Q: What does scalar-relativistic r2SCAN give for an isolated pair of neutral Ga and Zr atoms (lowest electronic state found, classical scattering by the repulsive part of the potential, Ga striking Zr at rest, by laboratory energy) (remark: not checked against measurements)?
A: The nuclear stopping cross section (at 176 eV) is 369 eV Å², the nuclear stopping cross section (at 529 eV) is 677 eV Å², the nuclear stopping cross section (at 1764 eV) is 1230 eV Å² and the nuclear stopping cross section (at 5293 eV) is 1980 eV Å².

Q: What does PBEsol on HSE06 geometries give for Au on Si's site in alpha-quartz SiO2 (space group P3221) (charge -2, spin 1/2, about C1 symmetry, nucleus: O with 1 Si at 1.55 Å and 1 Au at 2.38 Å, 2.38 Å from the atom with the most spin)?
A: The isotropic ¹⁷O hyperfine coupling a is -31.6 MHz, the axial ¹⁷O hyperfine coupling b (A∥ = a + 2b) is -13.3 MHz, the quadrupole coupling eQVzz/h of ¹⁷O is -2.55 MHz and the net spin on the atom (in its Voronoi cell) is 0.086 electrons.

Q: What does rev-vdW-DF2 give for CO adsorbed on Mo(110) with an O precoverage of 8.0 nm⁻² (supercell area of 1.12 nm²)?
A: The shortest bond from adsorbate C to surface Mo is 2.03 Å and the C-O bond length within the adsorbate is 1.17 Å.

Q: What does r2SCAN with semicore states give for an O atom (bonded to 1 In, 1 Ga and 2 Zn at 1.93 to 2.19 Å) in a-InGaZnO$_4$ model prepared by cooling at 270 K/ps (defect-free, melt-quenched sample 6) (remark: such values missed their lab check; a learned potential made the glass)?
A: The quadrupole coupling C_Q of ¹⁷O is -2.87 MHz.

Q: What does HSE06-D3(BJ)//r2SCAN+rVV10 give for the reaction O-[C3H9Si]* + Mo(NMe2)4 → O-Mo(NMe2)3* + [C3H9Si]NMe2 (Mo(NMe2)4 = tetrakis(dimethylamido)molybdenum) at a full inhibitor layer of (dimethylamino)trimethylsilane (bound by SiMe3(NMe2) + H* → SiC3H9* + C2H7N; 2.7 per nm²) on a-Al$_2$O$_3$ (7.2 OH/nm²) (surface cell area 1.11 nm²) (remark: not checked against measurements; one patch of a glass that a learned potential made; the slab has a lower form)?
A: The transition-state energy (relative to the separated reactants) is 1.76 eV, the activation barrier (from the adsorbed state) is 2.52 eV, the reaction energy (from the separated reactants to the adsorbed products) is 1.46 eV and the reaction energy (from the separated reactants to the separated products) is 0.36 eV.

Task: estimate the r2SCAN with HSE06 band edges result for Nb on Zn's site in wurtzite ZnO (space group P63mc) (with the pure elements as reservoirs) (remark: an unsure finite-size correction; not checked against measurements).
Answer: formation energy with Fermi level in mid gap -3.38 eV and most stable charge with Fermi level in mid gap 3 e

Task: estimate the r2SCAN meta-GGA result for an In atom (with a share of the trapped electrons; neighbours O at 2.08, 2.13 and 2.17 Å; nearest metal In at 2.84 Å; 1.72 Å from the defect) at an O vacancy (charge 0; the missing O was bonded to 2 In and 2 Zn; nearest metals In at 1.7 Å, In at 2.2 Å, Zn at 2.2 Å, Zn at 2.6 Å and In at 3.4 Å) in amorphous indium gallium zinc oxide with an atomic ratio of In:Ga:Zn = 4:2:3 (remark: a learned potential made the glass).
Answer: gain of s electrons in the atom's sphere (relative to the same atom without the defect) 0.13

Task: estimate the HSE06 hybrid DFT result for LuNi$_4$P$_2$ (space group P4$_2$/mnm) (r2SCAN-optimized geometry).
Answer: ballistic conductance per area (across the (001) plane) 0.445 ×10¹⁵ S/m², ballistic conductance per area (across the (100) plane) 0.496 ×10¹⁵ S/m², ballistic conductance per area (across the (110) plane) 0.509 ×10¹⁵ S/m², ballistic conductance per area (across the (101) plane) 0.466 ×10¹⁵ S/m² and ballistic conductance per area (across the (111) plane) 0.474 ×10¹⁵ S/m²

Task: estimate the r2SCAN ΔSCF result for the H interstitial neighboring a F self-interstitial in CaF$_2$ (space group Fm-3m) (charge 0, atom: Ca with 9 F at 2.29 to 2.85 Å and 1 H at 2.43 Å, 2.4 Å from the defect) (remark: such values missed their lab check, which had only other elements).
Answer: core-level Ca 2p binding-energy shift (relative to the perfect crystal) 0.23 eV, initial-state part of the Ca 2p shift (relative to the perfect crystal) 0.28 eV and final-state (screening) part of the Ca 2p shift (relative to the perfect crystal) -0.05 eV

Task: estimate the harmonic transition-state theory on r2SCAN+rVV10//rev-vdW-DF2 result for the reaction Ru(C2H5)Cp(CO)2* + H* → Ru(C2H5)(CO)2* + CpH* on Ru(10-15) (remark: the same calculation in rev-vdW-DF2 missed its lab check on barriers; only an estimate, as no saddle converged).
Answer: log10 of the forward rate constant in s⁻¹ (200 °C, per site at unit coverages) -5.1, log10 of the forward rate constant in s⁻¹ (300 °C, per site at unit coverages) -1.8, log10 of the forward rate constant in s⁻¹ (400 °C, per site at unit coverages) 0.6 and log10 of the backward rate constant in s⁻¹ (300 °C, per site at unit coverages) -15.6

Q: What does r2SCAN meta-GGA give for the Cu interstitial in Ti$_2$AlC (space group P6$_3$/mmc)?
A: The Bader charge of Cu is -2.40 e, the magnetic moment of Cu is 0.0 μB, the relaxation volume is 8.1 Å³, the shortest Cu-Al distance is 2.23 Å and the shortest Cu-Ti distance is 2.85 Å.

Q: What does r2SCAN+rVV10 give for the etch step CH3Cl(g) → CH3 (on 2 Cu) + Cl (on 4 Cu) (CH3Cl breaking its C-Cl bond) on adsorbate-free Cu(100) (1.01 nm² supercell) (remark: not checked against measurements)?
A: The activation barrier (from the adsorbed state) is 0.61 eV, the transition-state energy (relative to the separated reactants) is 0.09 eV, the reverse barrier is 2.00 eV and the overall barrier (largest rise from any state to a later one) is 0.61 eV.

Task: estimate the ωB97M-V//ωB97X-D3(BJ) result for gas-phase fragmentation of the MoO$_2$Br$_2$⁻ anion to MoOBr$_2$⁻ and atomic oxygen (remark: not checked against measurements; unsure, as CCSD(T) disagrees).
Answer: dissociation energy at 0 K 6.31 eV

Q: What does B3LYP-D4/C-PCM give for the first transition state in the aqueous oxidation of the Si-H bond of SiH2(SiH3)-H (a cluster model of silicon) by peracetic acid (3 further explicit waters, etchant at 1 mol/L, multistep oxidation; at this point: Si-O forms)?
A: The Si-H distance (bond to the leaving group) is 1.483 Å, the magnitude of the imaginary frequency is 85 cm-1, the Si-O distance (forming bond) is 2.545 Å and the angle between the forming bond and the bond to the leaving group is 74 degrees.

Task: estimate the HSE06 hybrid DFT result for an O vacancy near the interface of Al2O3 on Al0.25Ga0.75N(0001) (3.2 Å into the amorphous Al2O3 from interface 2, the N face, (000-1), of Al0.25Ga0.75N against Al2O3, at a site bonded to 3 Al) (remark: one site in one model; this method missed its lab check).
Answer: transition level above valence band of Al0.25Ga0.75N (+1/0) 3.42 eV, transition level below conduction band of Al0.25Ga0.75N (+1/0) 0.29 eV, transition level above valence band of amorphous Al2O3 (+1/0) 4.20 eV and transition level below conduction band of amorphous Al2O3 (+1/0) 1.24 eV

Task: estimate the r2SCAN+rVV10 result for the reaction Ti(NMe2)3* → Ti(NMe2)2* + NMe2* (further dissociation; following Ti(NMe2)4 → Ti(NMe2)3* + NMe2*; the grafted Ti is bonded to three Ir of the surface) on adsorbate-free Ir(111) (1.02 nm² supercell) (remark: not checked against measurements).
Answer: reaction energy 0.84 eV